DFT results

r²SCAN+rVV10 run on Ba2SrCaTe4 (P2/m) (remark: doubtful: it includes the strain energy of another functional's geometry) finished: E_form = -2.0 eV atom⁻¹
r²SCAN+rVV10 run on SnZn2HgS4 (P-42m) (remark: doubtful: it includes the strain energy of another functional's geometry) finished: E_form = -0.5 eV atom⁻¹
DFT (r2SCAN) run on Au4Ag5In (C2/m) finished: E_form = -0.1 eV atom⁻¹
SG4 run on half-Heusler TaIrGe (remark: doubtful: it includes the strain energy of another functional's geometry) finished: E_form = -0.6 eV atom⁻¹
AM05 run on Cs4Li4SeS3 (Cm) (remark: doubtful: it includes the strain energy of another functional's geometry) finished: E_form = -1.0 eV atom⁻¹
DFT (r2SCAN) run on CdZn2Te3 (Imm2) finished: E_form = -0.6 eV atom⁻¹
AM05 run on corundum-type titanium(III) oxide (remark: doubtful: it includes the strain energy of another functional's geometry) finished: E_form = -3.0 eV atom⁻¹; vs measured: formation enthalpy = -1537 kJ/mol (298 K)
hybrid DFT (HSE06) run on BaPb3Mg2F12 (Amm2) finished: E_form = -3.1 eV atom⁻¹